Task: estimate the anisotropic Eliashberg theory in r2SCAN result for Sc₆CdGaC₂ (space group #225).
Answer: r2SCAN superconducting critical temperature from the anisotropic Eliashberg equations 0.2 K

Q: What does anisotropic Eliashberg theory in r2SCAN give for Mo₃C₂ (space group #167)?
A: The r2SCAN superconducting critical temperature from the anisotropic Eliashberg equations is 25.5 K.
As measured, Mo3C2 (complex hexagonal, P63/mmc) has a superconducting temperature of 8 K (transition midpoint).